Computed values

Au8GeS6 (space group Pna2_1) by r²SCAN => total magnetic moment per atom 0.0 μ_B/atom